Computed values

a shorted capacitor of wurtzite AlN (0001) between Ta(110) electrodes, 8 cation planes thick, bcc Ta strained to fit the film, abrupt single-domain model | LDA on r2SCAN+rVV10 geometries (remark: the same calculation in r2SCAN+rVV10 missed its lab check; includes any change in the interface's bonding) | electron barrier change ΔΦ_n upon polarization switching (away from the electrode minus toward it) -0.51 eV
short-circuited capacitor of tetragonal P4mm KNbO3(001) with TiC(001) electrodes, 17 cation planes thick, ending in NbO2, rock-salt TiC strained to fit the film, abrupt single-domain model | PBEsol on r2SCAN+rVV10 geometries (remark: the same calculation in r2SCAN+rVV10 missed its lab check; the electrode is strained by up to 8.1%; sensitive to the k-mesh; carriers spilled into the film in r2SCAN+rVV10, so barriers and fields reflect a pinned band edge, not the interface; includes any change in the interface's bonding) | electron barrier change ΔΦ_n upon polarization switching (away from the electrode minus toward it) 0.30 eV
short-circuited W(110)/Hf0.5Zr0.5O2(001)/W(110) capacitor with a polar Pca2_1 film, 8 cation planes thick, ordered alloy, bcc W strained to fit the film, abrupt single-domain model, polarization counted from cubic fluorite, with 1/2 O removed and 1/2 N added for each outermost cation at its top interface, at the bottom electrode | PBEsol on r2SCAN+rVV10 geometries (remark: the same calculation in r2SCAN+rVV10 missed its lab check; includes any change in the interface's bonding) | electron barrier change ΔΦ_n upon polarization switching (away from the electrode minus toward it) -0.35 eV
a shorted capacitor of wurtzite Al0.67Sc0.33N (0001) between Pt(111) electrodes, 8 cation planes thick, ordered alloy with zigzag chains of the rarer cation, fcc Pt strained to fit the film, abrupt single-domain model, with 1/3 N added for each outermost cation at its top interface, at the bottom electrode | TASK on r2SCAN+rVV10 geometries (remark: the same calculation in r2SCAN+rVV10 missed its lab check; includes any change in the interface's bonding) | electron barrier change ΔΦ_n upon polarization switching (away from the electrode minus toward it) -0.34 eV
polar tetragonal (P4mm) PbTiO3(001) slab between the (001) faces of two short-circuited platinum electrodes, 17 cation planes thick, ending in PbO, fcc Pt strained to fit the film, abrupt single-domain model | RPBE on r2SCAN+rVV10 geometries (remark: the same calculation in r2SCAN+rVV10 missed its lab check; includes any change in the interface's bonding) | electron barrier change ΔΦ_n upon polarization switching (away from the electrode minus toward it) 0.40 eV
shorted MIM capacitor with a wurtzite AlN(0001) dielectric and Ag(111) electrodes, ferroelectric: 8 cation layers, single domain, electrodes: FCC Ag strained to the ferroelectric, interfaces: abrupt | PBEsol with a finer k-mesh on r2SCAN+rVV10 geometries (remark: the same calculation in r2SCAN+rVV10 missed its lab check; the electrode is strained by up to 5.3%; an electrode reconstructed; includes any change in the interface's bonding) | electron barrier change ΔΦ_n upon polarization switching (away from the electrode minus toward it) 1.16 eV
shorted MIM capacitor with a wurtzite Al0.67Sc0.33N(0001) dielectric and Pd(111) electrodes, 8 cation monolayers, chemically ordered with zigzag rows of the minor cation, single-domain state, abrupt contacts to fcc Pd strained onto the film | PBEsol with a finer k-mesh on r2SCAN+rVV10 geometries (remark: the same calculation in r2SCAN+rVV10 missed its lab check; includes any change in the interface's bonding) | electron barrier change ΔΦ_n upon polarization switching (away from the electrode minus toward it) 0.25 eV
MFM capacitor at 0 V (ferroelectric: Pca21 Hf0.5Zr0.5O2 (111), both electrodes: Rh (111)), idealized single-domain stack with sharp interfaces, ordered alloy film of 6 cation planes, its in-plane lattice imposed on cubic close-packed Rh, polarization taken as the change from cubic fluorite | PBEsol with a finer k-mesh on r2SCAN+rVV10 geometries (remark: the same calculation in r2SCAN+rVV10 missed its lab check; includes any change in the interface's bonding) | electron barrier change ΔΦ_n upon polarization switching (away from the electrode minus toward it) -0.09 eV
ferroelectric Pca2_1 HfO2(001) film sandwiched between Ti-terminated TiN(111) electrodes under short-circuit conditions, thickness: 6 cation planes, electrodes: TiN (B1) strained to the film, model: abrupt single-domain, P reference: cubic fluorite | PBEsol on r2SCAN+rVV10 geometries (remark: the same calculation in r2SCAN+rVV10 missed its lab check; the film is so thin that its interfaces distort its middle; includes any change in the interface's bonding) | electron barrier change ΔΦ_n upon polarization switching (away from the electrode minus toward it) -0.09 eV
polar tetragonal (P4mm) BaTiO3(001) slab between the (001) faces of two short-circuited silver electrodes, 17 cation planes thick, ending in TiO2, fcc Ag strained to fit the film, abrupt single-domain model | LDA on r2SCAN+rVV10 geometries (remark: the same calculation in r2SCAN+rVV10 missed its lab check; sensitive to the k-mesh; sensitive to spin; carriers spilled into the film in r2SCAN+rVV10, so barriers and fields reflect a pinned band edge, not the interface; includes any change in the interface's bonding) | electron barrier change ΔΦ_n upon polarization switching (away from the electrode minus toward it) 0.06 eV
NiSi2(111)/Pca2_1-ZrO2(111)/NiSi2(111) junction in short circuit with Si termination of both electrodes, ferroelectric: 6 cation layers, single domain, electrodes: fluorite-type NiSi2 strained to the ferroelectric, interfaces: abrupt, polarization reference: cubic fluorite | PBEsol on r2SCAN+rVV10 geometries (remark: the same calculation in r2SCAN+rVV10 missed its lab check; the electrode is strained by up to 5.6%; includes any change in the interface's bonding) | electron barrier change ΔΦ_n upon polarization switching (away from the electrode minus toward it) -0.35 eV
short-circuited Ru(0001)/Hf0.5Zr0.5O2(111)/Ru(0001) capacitor with a polar Pca2_1 film, 6 cation planes thick, ordered alloy, hcp Ru strained to fit the film, abrupt single-domain model, polarization counted from cubic fluorite, with 1/2 N added for each outermost cation at its top interface, at the bottom electrode | RPBE on r2SCAN+rVV10 geometries (remark: the same calculation in r2SCAN+rVV10 missed its lab check; includes any change in the interface's bonding) | electron barrier change ΔΦ_n upon polarization switching (away from the electrode minus toward it) -0.14 eV
short-circuited Mo(110)/Hf0.5Zr0.5O2(001)/Mo(110) capacitor with a polar Pca2_1 film, 8 cation planes thick, ordered alloy, bcc Mo strained to fit the film, abrupt single-domain model, polarization counted from cubic fluorite, with 1/2 O added and 1/2 H added for each outermost cation at its top interface, at the top electrode | PBEsol with a finer k-mesh on r2SCAN+rVV10 geometries (remark: the same calculation in r2SCAN+rVV10 missed its lab check; includes any change in the interface's bonding) | electron barrier change ΔΦ_n upon polarization switching (away from the electrode minus toward it) 0.27 eV
shorted SrRuO3(001)/PbTiO3(001)/SrRuO3(001) MFM stack (tetragonal P4mm ferroelectric, SrO electrode termination), 17 cation planes thick, ending in TiO2, cubic perovskite SrRuO3 strained to fit the film, abrupt single-domain model, with Hf in place of all the outermost cations at its top interface, at the bottom electrode | TASK on r2SCAN+rVV10 geometries (remark: the same calculation in r2SCAN+rVV10 missed its lab check; sensitive to spin; a band edge is near the Fermi level in r2SCAN+rVV10, so carriers may spill into the film; carriers spilled into the film in r2SCAN+rVV10, so barriers and fields reflect a pinned band edge, not the interface; includes any change in the interface's bonding) | electron barrier change ΔΦ_n upon polarization switching (away from the electrode minus toward it) 2.34 eV
shorted SrVO3(001)/PbZr0.5Ti0.5O3(001)/SrVO3(001) MFM stack (tetragonal P4mm ferroelectric, VO2 electrode termination), 17 cation planes thick, ending in PbO, ordered alloy, cubic perovskite SrVO3 strained to fit the film, abrupt single-domain model | PBEsol with a finer k-mesh on r2SCAN+rVV10 geometries (remark: the same calculation in r2SCAN+rVV10 missed its lab check; sensitive to spin; a band edge is near the Fermi level in r2SCAN+rVV10, so carriers may spill into the film; includes any change in the interface's bonding) | electron barrier change ΔΦ_n upon polarization switching (away from the electrode minus toward it) 1.08 eV
polar tetragonal (P4mm) KNbO3(001) slab between the (001) faces of two short-circuited platinum electrodes, 17 cation planes thick, ending in KO, fcc Pt strained to fit the film, abrupt single-domain model | TASK on r2SCAN+rVV10 geometries (remark: the same calculation in r2SCAN+rVV10 missed its lab check; includes any change in the interface's bonding) | electron barrier change ΔΦ_n upon polarization switching (away from the electrode minus toward it) 0.94 eV